At the PBE0-D3(BJ)//ωB97X-D3(BJ) level, the gas-phase dissociation IrF(CO) → IrF + CO (remark: not checked against measurements; includes a large, rough spin-orbit shift) shows a bond dissociation energy at 0 K of 3.06 eV.
At the r2SCAN-D4//ωB97X-D3(BJ) level, the gas-phase dissociation MgHEt → MgH + C2H5 (remark: not checked against measurements) shows a bond dissociation energy at 0 K of 2.09 eV.
According to ωB97M-V//ωB97X-D3(BJ), cleavage of the WOBr–O bond in gas-phase WO$_2$Br (remark: not checked against measurements) has a bond dissociation energy at 0 K of 6.98 eV.
According to ωB97M-V//ωB97X-D3(BJ), the splitting of a free MoCl(CO)3 molecule into neutral Mo(CO)3 and Cl fragments (remark: not checked against measurements) has a bond dissociation energy at 0 K of 3.78 eV.
According to CCSD(T)//ωB97X-D3(BJ), the gas-phase dissociation MoSF4 → MoSF3 + F (remark: not checked against measurements; some of this molecule's thresholds have a large triples correction) has a bond dissociation energy at 0 K of 4.46 eV.
According to CCSD(T)//ωB97X-D3(BJ), the gas-phase dissociation Ga(allyl)Me2 → GaMe2 + allyl (remark: not checked against measurements) has a bond dissociation energy at 0 K of 2.65 eV.
According to CCSD(T)//ωB97X-D3(BJ), cleavage of the BiH$_2$–H bond in gas-phase BiH$_3$ (remark: not checked against measurements) has a bond dissociation energy at 0 K of 2.45 eV.
At the B2GP-PLYP-D3(BJ)//ωB97X-D3(BJ) level, the gas-phase dissociation NiF(dmamp) → NiF + dmamp (dmamp: 1-dimethylamino-2-methyl-2-propoxo) (remark: not checked against measurements) shows a bond dissociation energy at 0 K of 4.41 eV.
According to ωB97M-V//ωB97X-D3(BJ), the loss of NH$_3$ from InCl$_3$(NH$_3$) to give InCl$_3$ in the gas phase (remark: not checked against measurements) has a bond dissociation energy at 0 K of 1.23 eV.
At the PBE0-D3(BJ)//ωB97X-D3(BJ) level, the loss of O$_2$CH from Sn(O$_2$CH)$_2$ to give Sn(O$_2$CH) in the gas phase (remark: not checked against measurements) shows a bond dissociation energy at 0 K of 4.07 eV.
At the B2GP-PLYP-D3(BJ)//ωB97X-D3(BJ) level, the gas-phase dissociation ZnEt(iBu) → ZnEt + iBu (remark: not checked against measurements) shows a bond dissociation energy at 0 K of 2.88 eV.
According to CCSD(T)//ωB97X-D3(BJ), the loss of OH from In(OH)$_3$ to give In(OH)$_2$ in the gas phase (remark: not checked against measurements) has a bond dissociation energy at 0 K of 3.61 eV.
According to r2SCAN-D4//ωB97X-D3(BJ), the loss of CO from RuF(CO)$_3$ to give RuF(CO)$_2$ in the gas phase (remark: not checked against measurements) has a bond dissociation energy at 0 K of 1.17 eV.
At the PBE0-D3(BJ)//ωB97X-D3(BJ) level, the loss of SH from SnH$_3$(SH) to give SnH$_3$ in the gas phase (remark: not checked against measurements) shows a bond dissociation energy at 0 K of 3.07 eV.
At the B2GP-PLYP-D3(BJ)//ωB97X-D3(BJ) level, the gas-phase dissociation BuPO3H2 → CH3CHCH2CH2P(O)(OH)2 + H (parent molecule: butylphosphonic acid) (remark: not checked against measurements) shows a bond dissociation energy at 0 K of 4.10 eV.
At the B2GP-PLYP-D3(BJ)//ωB97X-D3(BJ) level, the gas-phase dissociation MoCpH(CO)3 → MoCpH(CO)2 + CO (remark: not checked against measurements; a ground state's spin is unsure) shows a bond dissociation energy at 0 K of 2.35 eV.
At the r2SCAN-D4//ωB97X-D3(BJ) level, cleavage of the RuOCl–Cl bond in gas-phase RuOCl$_2$ (remark: not checked against measurements; a ground state's spin is unsure) shows a bond dissociation energy at 0 K of 3.63 eV.
According to PBE0-D3(BJ)//ωB97X-D3(BJ), cleavage of the ScH$_2$–H bond in gas-phase ScH$_3$ (remark: not checked against measurements) has a bond dissociation energy at 0 K of 2.84 eV.
At the PBE0-D3(BJ)//ωB97X-D3(BJ) level, cleavage of the HOCO$_2$–H bond in gas-phase CO(OH)$_2$ (parent molecule: carbonic acid) (remark: not checked against measurements) shows a bond dissociation energy at 0 K of 4.44 eV.
At the B2GP-PLYP-D3(BJ)//ωB97X-D3(BJ) level, cleavage of the RhCl–Br bond in gas-phase RhClBr (remark: not checked against measurements) shows a bond dissociation energy at 0 K of 2.49 eV.
According to ωB97M-V//ωB97X-D3(BJ), the gas-phase dissociation Ta(vinyl)Cl4 → Ta(vinyl)Cl3 + Cl (remark: not checked against measurements) has a bond dissociation energy at 0 K of 3.68 eV.
At the ωB97M-V//ωB97X-D3(BJ) level, the gas-phase dissociation Ir(hfac)(CO)2 → Ir(hfac)(CO) + CO (hfac: hexafluoroacetylacetonato) (remark: not checked against measurements) shows a bond dissociation energy at 0 K of 2.83 eV.
According to PBE0-D3(BJ)//ωB97X-D3(BJ), the gas-phase dissociation AsH2Et → AsHEt + H (remark: not checked against measurements) has a bond dissociation energy at 0 K of 3.01 eV.
At the ωB97M-V//ωB97X-D3(BJ) level, the gas-phase dissociation SiCl2(NMe2) → SiCl2 + NMe2 (remark: not checked against measurements) shows a bond dissociation energy at 0 K of 2.11 eV.
According to ωB97M-V//ωB97X-D3(BJ), the gas-phase dissociation GeCl3(OtBu) → GeCl3 + OtBu (remark: not checked against measurements) has a bond dissociation energy at 0 K of 3.68 eV.
According to ωB97M-V//ωB97X-D3(BJ), cleavage of the SnClBr–Br bond in gas-phase SnClBr$_2$ (remark: not checked against measurements) has a bond dissociation energy at 0 K of 1.32 eV.
According to B2GP-PLYP-D3(BJ)//ωB97X-D3(BJ), the gas-phase dissociation ZnMe2(OMe2) → ZnMe(OMe2) + CH3 (remark: not checked against measurements) has a bond dissociation energy at 0 K of 3.13 eV.
At the ωB97M-V//ωB97X-D3(BJ) level, cleavage of the InCl$_2$(PH$_3$)–Cl bond in gas-phase InCl$_3$(PH$_3$) (remark: not checked against measurements) shows a bond dissociation energy at 0 K of 3.93 eV.
According to ωB97M-V//ωB97X-D3(BJ), the gas-phase dissociation ZrCpCl2 → ZrCpCl + Cl (remark: not checked against measurements) has a bond dissociation energy at 0 K of 5.18 eV.
At the PBE0-D3(BJ)//ωB97X-D3(BJ) level, cleavage of the BF–H bond in gas-phase BHF (remark: not checked against measurements) shows a bond dissociation energy at 0 K of 2.24 eV.
According to r2SCAN-D4//ωB97X-D3(BJ), the gas-phase dissociation GeEt → Ge + C2H5 (remark: not checked against measurements; an atom's spin-orbit lowering may be too small) has a bond dissociation energy at 0 K of 2.30 eV.
According to PBE0-D3(BJ)//ωB97X-D3(BJ), the gas-phase dissociation FeCp(SiH3)(CO)2 → Fe(SiH3)(CO)2 + Cp (remark: not checked against measurements; the double hybrid and the other functionals disagree; a ground state's spin is unsure) has a bond dissociation energy at 0 K of 4.11 eV.